Calculated properties

Formula & Space group & System & Method & Average lattice thermal conductivity at room temperature for a grain size of 50 nm (BTE, HSE06, atomic mass of one element changed) [W/m-K] \\
\hline
Zn2TaN3 & No. 36 & temperature: 300, grain: 50, mass of: N, mass: 100.0 & Boltzmann equation in the hybrid HSE06, with N's mass set to 100 & 7.57 \\